Crystal & System & Functional & Remark & Frenkel–Kontorova soliton width for a shear wall [nm] \\
\hline
sliding parallel WSi$_{2}$N$_{4}$ bilayer, from AbBcBbA BcCaCcB to AbBcBbA CaAbAaC stacking & at 2 GPa vertical pressure, sites listed from the bottom up, capitals for anions & optB86b-vdW & the same calculation in r2SCAN+rVV10 missed its lab check & 5.83 \\
In$_{2}$S$_{3}$ bilayer (α-In$_{2}$Se$_{3}$ type) with the upper layer fourfold side up on the lower layer fourfold side down, sliding from AbBcA BaCcB to AbBcA CbAaC & ε$_{xx}$ = ε$_{yy}$ = +2%, atomic planes listed from the bottom, A/B/C for anions and a/b/c for cations & rev-vdW-DF2 & the same calculation in r2SCAN+rVV10 missed its lab check & 2.97 \\